Calculated properties

compound, case, functional, remark, result
the reaction Sc(CH3CH(CH2)CH3)I2* + H* → ScI2* + CH3CH(CH3)CH3* on Al/Sc-terminated Al3Sc(111), -, harmonic transition-state theory on optB88-vdW//rev-vdW-DF2, "the same calculation in rev-vdW-DF2 missed its lab check on barriers; the saddle is only one stage's, and another may be higher; DFT didn't follow the whole path", log10 of the forward rate constant in site⁻¹ s⁻¹ at 200 °C and unit coverages 4.4; log10 of the forward rate constant in site⁻¹ s⁻¹ at 300 °C and unit coverages 6.0; log10 of the forward rate constant in site⁻¹ s⁻¹ at 400 °C and unit coverages 7.1; log10 of the backward rate constant in site⁻¹ s⁻¹ at 300 °C and unit coverages 7.0
reaction Ru(acac)3* → Ru(acac)2* + acac* on Ru(0001) precovered with 1.3 acac per nm², "1.59 nm² cell, acac: acetylacetonate", harmonic transition-state theory on rev-vdW-DF2, "this method missed its lab check on clean surfaces' barriers; the barrier may be too high, as the path starts above the reactants' lowest state; DFT didn't follow the whole path; may be too fast, as any rise to the separated fragments isn't counted", base-10 logarithm of the forward reaction rate constant in s⁻¹ at 200 °C 4.8; base-10 logarithm of the forward reaction rate constant in s⁻¹ at 300 °C 6.3; base-10 logarithm of the forward reaction rate constant in s⁻¹ at 400 °C 7.3
CH₂N* → CH₂* + N* on Ir(111), -, harmonic transition-state theory on optB88-vdW//rev-vdW-DF2, the same calculation in rev-vdW-DF2 missed its lab check on barriers, base-10 logarithm of the forward reaction rate constant in s⁻¹ at 200 °C -2.4; base-10 logarithm of the forward reaction rate constant in s⁻¹ at 300 °C 0.4; base-10 logarithm of the forward reaction rate constant in s⁻¹ at 400 °C 2.3; log10 of the backward rate constant in site⁻¹ s⁻¹ at 300 °C and unit coverages 0.7
the reaction Al(CH3)3* → Al(CH3)2* + CH3* on Mo(110) precovered with 5.3 Br per nm², 1.12 nm² cell, harmonic transition-state theory on optB88-vdW//rev-vdW-DF2, "the same calculation in rev-vdW-DF2 missed its lab check on clean surfaces' barriers; the layer rearranges into a higher form than its reference, and a lower one may exist; an adsorbed state may be short-lived; may be too fast, as any rise to the separated fragments isn't counted", base-10 logarithm of the forward reaction rate constant in s⁻¹ at 200 °C 10.1; base-10 logarithm of the forward reaction rate constant in s⁻¹ at 300 °C 10.5; base-10 logarithm of the forward reaction rate constant in s⁻¹ at 400 °C 10.8
reaction Al(CH3CH(CH2)CH3)2(dmap)* → Al(CH3CH(CH2)CH3)2* + dmap* on Al-terminated θ-CuAl2(001), dmap: 1-dimethylamino-2-propoxide, harmonic transition-state theory on r2SCAN+rVV10//rev-vdW-DF2, "the same calculation in rev-vdW-DF2 missed its lab check on barriers; the barrier may be too low, as DFT didn't follow the whole path; DFT didn't follow the whole path", base-10 logarithm of the forward reaction rate constant in s⁻¹ at 200 °C 3.9; base-10 logarithm of the forward reaction rate constant in s⁻¹ at 300 °C 5.6; base-10 logarithm of the forward reaction rate constant in s⁻¹ at 400 °C 6.7; log10 of the backward rate constant in site⁻¹ s⁻¹ at 300 °C and unit coverages 3.3; log10 of the reactive sticking coefficient at 300 °C 0.0
bond-breaking step that turns adsorbed TiHNF into adsorbed TiHN plus fluorine adatom on N/Ti-terminated TiN(100), -, harmonic transition-state theory on RPBE//rev-vdW-DF2, -, base-10 logarithm of the forward reaction rate constant in s⁻¹ at 200 °C -7.0; base-10 logarithm of the forward reaction rate constant in s⁻¹ at 300 °C -3.5; base-10 logarithm of the forward reaction rate constant in s⁻¹ at 400 °C -1.1; log10 of the backward rate constant in site⁻¹ s⁻¹ at 300 °C and unit coverages 5.6
the reaction CHCHN* → CCHN* + H* on Al/Ni-terminated NiAl(110), -, harmonic transition-state theory on optB88-vdW//rev-vdW-DF2, the same calculation in rev-vdW-DF2 missed its lab check on barriers, base-10 logarithm of the forward reaction rate constant in s⁻¹ at 200 °C 3.1; base-10 logarithm of the forward reaction rate constant in s⁻¹ at 300 °C 4.9; base-10 logarithm of the forward reaction rate constant in s⁻¹ at 400 °C 6.1; log10 of the backward rate constant in site⁻¹ s⁻¹ at 300 °C and unit coverages 8.5
the reaction OCHNCH(O)CO* → OCHNCHCO* + O* on Cu(111), -, harmonic transition-state theory on rev-vdW-DF2, this method missed its lab check on barriers, base-10 logarithm of the forward reaction rate constant in s⁻¹ at 200 °C 3.8; base-10 logarithm of the forward reaction rate constant in s⁻¹ at 300 °C 5.3; base-10 logarithm of the forward reaction rate constant in s⁻¹ at 400 °C 6.4; log10 of the backward rate constant in site⁻¹ s⁻¹ at 300 °C and unit coverages 8.0
SiHI* dissociation to SiH* and I* on Mo/Si-terminated t-MoSi₂(110), -, harmonic transition-state theory on rev-vdW-DF2, this method missed its lab check on barriers; the saddle is mainly another motion than the bond's breaking, base-10 logarithm of the forward reaction rate constant in s⁻¹ at 200 °C 10.4; base-10 logarithm of the forward reaction rate constant in s⁻¹ at 300 °C 10.7; base-10 logarithm of the forward reaction rate constant in s⁻¹ at 400 °C 10.9; log10 of the backward rate constant in site⁻¹ s⁻¹ at 300 °C and unit coverages 6.7
CCHCCHCO* dissociation into CHCCHC* and CO* on Rh(111), -, harmonic transition-state theory on rev-vdW-DF2, this method missed its lab check on barriers, base-10 logarithm of the forward reaction rate constant in s⁻¹ at 200 °C 5.7; base-10 logarithm of the forward reaction rate constant in s⁻¹ at 300 °C 7.2; base-10 logarithm of the forward reaction rate constant in s⁻¹ at 400 °C 8.3; log10 of the backward rate constant in site⁻¹ s⁻¹ at 300 °C and unit coverages 0.8
reaction Ru(Me-amd)2(CO)2* + H* → Ru(Me-amd)(CO)2* + HMe-amd* on Ru/Si-terminated CsCl-type RuSi(110), "HMe-amd: N,N'-dimethylacetamidine, Me-amd: N,N'-dimethylacetamidinate", harmonic transition-state theory on optB88-vdW//rev-vdW-DF2, "the same calculation in rev-vdW-DF2 missed its lab check on barriers; the saddle is only one stage's, and another may be higher; DFT didn't follow the whole path", log10 of the forward rate constant in site⁻¹ s⁻¹ at 200 °C and unit coverages 7.7; log10 of the forward rate constant in site⁻¹ s⁻¹ at 300 °C and unit coverages 8.4; log10 of the forward rate constant in site⁻¹ s⁻¹ at 400 °C and unit coverages 8.9; log10 of the backward rate constant in site⁻¹ s⁻¹ at 300 °C and unit coverages -8.2
WO₂I(a) → WO₂(a) + I(a) on the Si-terminated (112) face of the tetragonal polymorph of WSi₂, -, harmonic transition-state theory on r2SCAN+rVV10//rev-vdW-DF2, the same calculation in rev-vdW-DF2 missed its lab check on barriers, base-10 logarithm of the forward reaction rate constant in s⁻¹ at 200 °C 10.3; base-10 logarithm of the forward reaction rate constant in s⁻¹ at 300 °C 10.7; base-10 logarithm of the forward reaction rate constant in s⁻¹ at 400 °C 10.9